Calculated properties

Compound; Symmetry; Theory; Result; experiment
V3(PO4)2; R-3m; r²SCAN+U; "density ρ 4.24 g/cc; signed distance to the hull of all other phases (positive above) 41 meV/atom"; -
Ag3Au7K2; Imm2; r²SCAN; "density ρ 11.54 g/cc; signed distance to the hull of all other phases (positive above) 5 meV/atom; cohesive energy (E_coh) 3.06 eV atom⁻¹; density of states at the Fermi level 0.24 per eV per atom"; -
Sr4ZrGe3O12; Im-3m; r²SCAN; "density ρ 6.02 g/cc; signed distance to the hull of all other phases (positive above) 53 meV/atom; cohesive energy (E_coh) 5.67 eV atom⁻¹"; -
MgGaSbTe; R3m; r²SCAN+rVV10; "density ρ 4.60 g/cc; signed distance to the hull of all other phases (positive above) 84 meV/atom; cohesive energy (E_coh) 3.07 eV atom⁻¹"; -
Sc2Ga4O9; C2/m; r²SCAN; "density ρ 5.00 g/cc; signed distance to the hull of all other phases (positive above) 12 meV/atom; cohesive energy (E_coh) 5.66 eV atom⁻¹"; -
Ge5O14Tl8; R-3c; r²SCAN; "density ρ 6.90 g/cc; signed distance to the hull of all other phases (positive above) -27 meV/atom; cohesive energy (E_coh) 4.21 eV atom⁻¹"; -
BaBi4Ti4O15; Cmc21; r²SCAN; density ρ 7.44 g/cc; BaBi4Ti4O15 (bismuth layer structure): density 7.473 g/cm³ (theoretical (X-ray) density)
CuMnNiO4; P4122; r²SCAN+U; "density ρ 5.70 g/cc; signed distance to the hull of all other phases (positive above) 43 meV/atom"; -